At the SOGGA level, the (100) surface of NpNi₂Ge₂ in I4/mmm (film thickness 8.0 Å) (remark: not the ground state) shows a total magnetic moment per atom of 0.77 μB/atom.

At the PET-OMat-S (machine-learned potential) level, La₂RuCo₃ in P6₃/mmc shows a Hill-averaged shear modulus GH of 12.74 GPa, a Young's modulus (Voigt–Reuss–Hill average) of 36.51 GPa, an elastic stiffness constant C11 of 109.5 GPa, an elastic stiffness constant C12 of 83.73 GPa, an elastic stiffness constant C13 of 83.23 GPa and an elastic stiffness constant C33 of 99.62 GPa.

According to PBEsol+DMFT, a neutral Y vacancy in YFeC in P42/mmc (24-atom cell) has a largest persistent d-electron local moment in the paramagnet of 1.833 μ_B and a maximum instantaneous local moment of a d shell of 2.330 μ_B.

At the PET-OMat-S (machine-learned potential) level, Cr4AgZnS8 in F-43m shows a Hill-averaged shear modulus GH of 32.27 GPa, a Young's modulus (Voigt–Reuss–Hill average) of 85.59 GPa, an elastic stiffness constant C11 of 117.7 GPa, an elastic stiffness constant C12 of 64.19 GPa, an elastic stiffness constant C44 of 36.57 GPa and a Voigt-Reuss-Hill Poisson ratio ν_VRH of 0.326.

According to BEEF-vdW, neutral interstitial hydrogen (Hᵢ) in W₂Rh₃Co₃ in P6̄m2 (24 atoms/cell) has a density of states within about 0.4 eV of the Fermi energy of 0.707 states/eV per atom, an electron spin polarization in an energy window around EF of -8.65 %, a net magnetic moment of the simulation cell (spin only) of 4.388 μ_B and a largest local magnetic moment (spin contribution) of 0.596 μ_B.

At the HISS level, the (001) surface of BaHfSe₃ in Cmcm (film thickness 10.4 Å) shows a calculated lowest direct bandgap of 2.430 eV.

At the DFT (PBEsol) level, the (110) surface of TiVMoCo in F4̄3m (film thickness 4.2 Å) shows a density of states within about 0.2 eV of the Fermi energy of 1.022 states/eV per atom.

At the DFT (PBEsol) level, Na₃LuCl₆ in R3̄ shows an a of 7.000 angstrom, a lattice constant c of 18.12 angstrom, a ρ_calc of 2.958 g/cc, a mean nearest-neighbour (NN) spacing of 2.628 angstrom and a closest atom–atom distance of 2.572 angstrom.